Simulation summary

According to PET-OMat-S (machine-learned potential), Pb3CdS4 (space group R-3m) has an elastic constant C44 of 25.98 GPa, a Voigt-Reuss-Hill Poisson ratio ν_VRH of 0.341, a vL (polycrystal) of 3.412 km s⁻¹, a vt (polycrystal) of 1.678 km s⁻¹ and a ΘD (elastic) of 190.8 K.
At the PET-OMat-S (machine-learned potential) level, intermetallic La2Ni8AlGa (space group P-6m2, #187) shows an elastic constant C44 of 54.02 GPa, a max. Γ phonon freq. (computed cell) of 355.5 1/cm, an excess enthalpy over a mechanical mixture of P-6m2 LaNi4Al and P-6m2 LaNi4Ga of -0.064 meV atom⁻¹, a Voigt-Reuss-Hill Poisson ratio ν_VRH of 0.314, a vL (polycrystal) of 5.006 km s⁻¹ and a vt (polycrystal) of 2.607 km s⁻¹.
At the MACE-MPA-0 (machine-learned potential) level, the scandium aluminum indium oxide Sc2Al3In3O12 (space group R3, #146) shows an elastic constant C44 of 77.43 GPa, a max. Γ phonon freq. (computed cell) of 669.3 1/cm, an excess enthalpy over a mechanical mixture of R3 ScIn3O6 and R3 ScAl3O6 of 39.84 meV atom⁻¹, a Voigt-Reuss-Hill Poisson ratio ν_VRH of 0.294, a vL (polycrystal) of 7.284 km s⁻¹ and a vt (polycrystal) of 3.932 km s⁻¹.
At the Stillinger-Weber (force field) level, Hg4ZnS5 (space group R3m) shows an elastic constant C44 of 23.06 GPa.
At the r²SCAN level, beta-Sn3N4 shows an elastic constant C44 of 35.84 GPa, a Voigt-Reuss-Hill Poisson ratio ν_VRH of 0.362, a Vickers hardness predicted by an empirical model of 5.791 GPa, a vL (polycrystal) of 5.491 km s⁻¹, a vt (polycrystal) of 2.555 km s⁻¹ and a ΘD (elastic) of 335.5 K. As measured, Sn3N4 (γ, spinel, Fd-3m) has a Vickers hardness of 11 GPa.
According to MACE-MPA-0 (machine-learned potential), S1 Se2 Y2 (space group P-6m2, #187) has an elastic constant C44 of 6.99 GPa, a Voigt-Reuss-Hill Poisson ratio ν_VRH of 0.353, a vL (polycrystal) of 4.114 km s⁻¹, a vt (polycrystal) of 1.963 km s⁻¹ and a ΘD (elastic) of 210.7 K.
At the GGA-PBEsol level, wurtzite MgSe (space group P6_3mc, #186) shows an elastic constant C44 of 13.78 GPa, a Voigt-Reuss-Hill Poisson ratio ν_VRH of 0.363, a vL (polycrystal) of 4.530 km s⁻¹, a vt (polycrystal) of 2.101 km s⁻¹ and a ΘD (elastic) of 237.3 K.
At the MEAM (force field) level, FeCo2Ni2 (space group I4/mmm) shows an elastic constant C44 of 147.7 GPa, a Voigt-Reuss-Hill Poisson ratio ν_VRH of 0.328, a vL (polycrystal) of 6.206 km s⁻¹, a vt (polycrystal) of 3.140 km s⁻¹ and a ΘD (elastic) of 468.1 K.